an extra Ga atom in hydrogenated amorphous silicon carbonitride (SiCN:H) with 39% H, charge 0, mean over cells by DD-PBE0 on r2SCAN geometries (remark: not checked against measurements; the glass is a bond-switching model; a lower path may be missing; charge or spin leaves the guest in some cells) => overall barrier to travel 10 Å from the most stable position 1.82 eV
an extra K atom in organosilicate glass (SiCOH) with one methyl group to each Si, charge +1, mean over cells by r2SCAN+rVV10 on r2SCAN geometries (remark: not checked against measurements; the glass is a bond-switching model) => overall barrier to travel 10 Å from the most stable position 0.59 eV
copper interstitial in amorphous Sc2O3, charge q = +1, average of all cells by DD-PBE0 on r2SCAN geometries (remark: not checked against measurements; a learned potential made the glass) => overall barrier to travel 10 Å from the most stable position 1.49 eV
an extra Ge atom in organosilicate glass (SiCOH) with two methyl groups to three Si, charge 0, mean over cells by DD-PBE0 on r2SCAN geometries (remark: not checked against measurements; the glass is a bond-switching model; an electronic state is unsure) => overall barrier to travel 10 Å from the most stable position 2.88 eV
an extra Mg atom in amorphous Si3N4, charge 0, mean over cells by HSE06 on r2SCAN geometries (remark: not checked against measurements; a learned potential made the glass; the guest binds to a flaw of the glass in some cells) => overall barrier to travel 10 Å from the most stable position 3.73 eV
calcium interstitial in amorphous Al2O3, charge q = +2, average of all cells by r²SCAN (remark: not checked against measurements; a learned potential made the glass; may be too low, as a lower state was found) => overall barrier to travel 10 Å from the most stable position 4.04 eV
interstitial K atom in porous organosilicate glass (SiCOH) with two methyls per three Si atoms, charge q = 0, average of all cells by PBEsol on r2SCAN geometries (remark: not checked against measurements; the glass is a bond-switching model; charge or spin leaves the guest in some cells) => overall barrier to travel 10 Å from the most stable position 0.29 eV
yttrium interstitial in amorphous Si3N4, charge q = +1, average of all cells by r²SCAN (remark: not checked against measurements; a learned potential made the glass; the guest binds to a flaw of the glass in some cells; a lower path may be missing) => overall barrier to travel 10 Å from the most stable position 5.89 eV
sodium interstitial in amorphous CaMgSi2O6, charge q = 0, average of all cells by DD-PBE0 on r2SCAN geometries (remark: not checked against measurements; a learned potential made the glass; charge or spin leaves the guest in some cells; an electronic state is unsure) => overall barrier to travel 10 Å from the most stable position 2.12 eV
lithium interstitial in amorphous Al2SiO5, charge q = +1, average of all cells by r²SCAN (remark: not checked against measurements; a learned potential made the glass) => overall barrier to travel 10 Å from the most stable position 1.45 eV
copper interstitial in amorphous Ta3N5, charge q = +1, average of all cells by r2SCAN+rVV10 on r2SCAN geometries (remark: not checked against measurements; a learned potential made the glass; a lower path may be missing) => overall barrier to travel 10 Å from the most stable position 1.83 eV
single Cu impurity in OSG (SiCOH) with a CH3/Si ratio of 1, charge q = 0, average of all cells by HSE06 on r2SCAN geometries (remark: not checked against measurements; the glass is a bond-switching model; charge or spin leaves the guest in some cells; a lower path may be missing) => overall barrier to travel 10 Å from the most stable position 1.50 eV
sodium interstitial in amorphous ZrSiO4, charge q = +1, average of all cells by PBEsol on r2SCAN geometries (remark: not checked against measurements; a learned potential made the glass) => overall barrier to travel 10 Å from the most stable position 1.55 eV
aluminum interstitial in amorphous TiSi2O6, charge q = +3, average of all cells by PBEsol on r2SCAN geometries (remark: not checked against measurements; a learned potential made the glass) => overall barrier to travel 10 Å from the most stable position 2.82 eV
lithium interstitial in amorphous ZrO2, charge q = +1, average of all cells by r²SCAN (remark: not checked against measurements; a learned potential made the glass) => overall barrier to travel 10 Å from the most stable position 2.28 eV
extra In atom in fluorosilicate glass (SiOF) with 7% F, charge q = +1, average of all cells by r²SCAN (remark: not checked against measurements; the glass is a bond-switching model) => overall barrier to travel 10 Å from the most stable position 1.10 eV
interstitial Cu atom in porous organosilicate glass (SiCOH) with two methyls per three Si atoms, charge q = +1, average of all cells by r²SCAN (remark: not checked against measurements; the glass is a bond-switching model) => overall barrier to travel 10 Å from the most stable position 0.88 eV
an extra Li atom in densified amorphous SiO2, charge 0, mean over cells by HSE06 on r2SCAN geometries (remark: not checked against measurements; the glass is a bond-switching model; charge or spin leaves the guest in some cells) => overall barrier to travel 10 Å from the most stable position 0.94 eV
one additional Ga atom in an amorphous borosilicate network with four B atoms per 15 Si atoms, charge q = +1, average of all cells by DD-PBE0 on r2SCAN geometries (remark: not checked against measurements; the glass is a bond-switching model; a lower path may be missing) => overall barrier to travel 10 Å from the most stable position 0.72 eV
interstitial Ba atom in OSG (SiCOH) with two methyl groups per three Si atoms, charge q = +2, average of all cells by r2SCAN+rVV10 on r2SCAN geometries (remark: not checked against measurements; the glass is a bond-switching model; a saddle is unconfirmed) => overall barrier to travel 10 Å from the most stable position 1.81 eV
magnesium interstitial in amorphous Ta2O5, charge q = +2, average of all cells by DD-PBE0 on r2SCAN geometries (remark: not checked against measurements; a learned potential made the glass) => overall barrier to travel 10 Å from the most stable position 1.74 eV
zinc interstitial in amorphous CaMgSi2O6, charge q = +2, average of all cells by r2SCAN+rVV10 on r2SCAN geometries (remark: not checked against measurements; a learned potential made the glass) => overall barrier to travel 10 Å from the most stable position 2.03 eV
an extra Cu atom in amorphous SnO2, charge +1, mean over cells by r2SCAN+rVV10 on r2SCAN geometries (remark: not checked against measurements; a learned potential made the glass; charge or spin leaves the guest in some cells; an electronic state is unsure; may be too low, as a lower state was found) => overall barrier to travel 10 Å from the most stable position 2.46 eV
added copper atom in amorphous SiOₓ at x = 1.75, charge q = +1, average of all cells by DD-PBE0 on r2SCAN geometries (remark: not checked against measurements; the glass is a bond-switching model) => overall barrier to travel 10 Å from the most stable position 0.75 eV
interstitial Mg impurity in hydrogenated silicon nitride dielectric (amorphous SiN:H, [H] = 20 at.%), charge q = 0, average of all cells by DD-PBE0 on r2SCAN geometries (remark: not checked against measurements; the glass is a bond-switching model; the guest binds to a flaw of the glass in some cells; a lower path may be missing) => overall barrier to travel 10 Å from the most stable position 3.04 eV
magnesium interstitial in amorphous MgAl2O4, charge q = +2, average of all cells by PBEsol on r2SCAN geometries (remark: not checked against measurements; a learned potential made the glass) => overall barrier to travel 10 Å from the most stable position 1.80 eV
interstitial Rb impurity in hydrogenated silicon nitride dielectric (amorphous SiN:H, [H] = 20 at.%), charge q = +1, average of all cells by r2SCAN+rVV10 on r2SCAN geometries (remark: not checked against measurements; the glass is a bond-switching model; the guest binds to a flaw of the glass in some cells; a lower path may be missing) => overall barrier to travel 10 Å from the most stable position 2.69 eV
interstitial Rb impurity in hydrogenated silicon carbonitride dielectric (amorphous SiCN:H, [H] = 39 at.%), charge q = +1, average of all cells by PBEsol on r2SCAN geometries (remark: not checked against measurements; the glass is a bond-switching model) => overall barrier to travel 10 Å from the most stable position 0.76 eV
antimony interstitial in amorphous Al2O3, charge q = +1, average of all cells by PBEsol on r2SCAN geometries (remark: not checked against measurements; a learned potential made the glass; a lower path may be missing) => overall barrier to travel 10 Å from the most stable position 4.20 eV
copper interstitial in amorphous MgSiO3, charge q = 0, average of all cells by r²SCAN (remark: not checked against measurements; a learned potential made the glass) => overall barrier to travel 10 Å from the most stable position 1.66 eV
lithium interstitial in amorphous Si2N2O, charge q = 0, average of all cells by DD-PBE0 on r2SCAN geometries (remark: not checked against measurements; a learned potential made the glass; charge or spin leaves the guest in some cells; the guest binds to a flaw of the glass in some cells) => overall barrier to travel 10 Å from the most stable position 1.51 eV
scandium interstitial in amorphous InGaZnO4, charge q = +3, average of all cells by r²SCAN (remark: not checked against measurements; a learned potential made the glass; a lower path may be missing) => overall barrier to travel 10 Å from the most stable position 3.10 eV